With HSE06 + spin-orbit coupling, we obtain for mobile holes (h⁺) in Bi2MgF12 [P-1] (remark: The holes are so heavy that they may hop rather than move in bands, which the calculation assumes) a peak thermoelectric power factor per relaxation time at 300 K of 6.6 ×10¹⁰ W/(m K² s), a peak thermoelectric power factor per relaxation time at 600 K of 9.1 ×10¹⁰ W/(m K² s) and a peak thermoelectric power factor per relaxation time at 900 K of 8.8 ×10¹⁰ W/(m K² s).
With HSE06 + spin-orbit coupling, we obtain for mobile holes (h⁺) in HfSiSe [P4/nmm] a peak thermoelectric power factor per relaxation time at 900 K of 2.9 ×10¹⁰ W/(m K² s).
Calculations on electron transport in ordered Ag2Te0.75Se0.25 [P1] with HSE06 + spin-orbit coupling yield a maximum PF/τ at 900 K with a Seebeck coefficient of at least 100 μV/K in magnitude of 8.9 ×10¹⁰ W/(m K² s).
With HSE06 + spin-orbit coupling, we obtain for electron transport in Zn3BeTe4 [I-42m] a maximum PF/τ at 300 K with a Seebeck coefficient of at least 100 μV/K in magnitude of 21 ×10¹⁰ W/(m K² s).
Calculations on electron transport in CsPdCl3 [Ibam] with r2SCAN + spin-orbit coupling yield a peak thermoelectric power factor per relaxation time at 600 K of 11 ×10¹⁰ W/(m K² s) and a peak thermoelectric power factor per relaxation time at 900 K of 10 ×10¹⁰ W/(m K² s).
Calculations on electrons in CdGa4Sb4S [R3m] with HSE06 + spin-orbit coupling yield a peak thermoelectric power factor per relaxation time at 300 K of 5.6 ×10¹⁰ W/(m K² s) and a peak thermoelectric power factor per relaxation time at 600 K of 21 ×10¹⁰ W/(m K² s).
Calculations on holes in La2MgHfO6 [P21/c] with r2SCAN + spin-orbit coupling yield a peak thermoelectric power factor per relaxation time at 300 K of 11 ×10¹⁰ W/(m K² s), a peak thermoelectric power factor per relaxation time at 600 K of 17 ×10¹⁰ W/(m K² s) and a peak thermoelectric power factor per relaxation time at 900 K of 19 ×10¹⁰ W/(m K² s).
Calculations on holes in CdC2H3PO3·H2O [Pmn21] with HSE06 + spin-orbit coupling yield a peak thermoelectric power factor per relaxation time at 300 K of 6.1 ×10¹⁰ W/(m K² s), a peak thermoelectric power factor per relaxation time at 600 K of 11 ×10¹⁰ W/(m K² s) and a peak thermoelectric power factor per relaxation time at 900 K of 16 ×10¹⁰ W/(m K² s).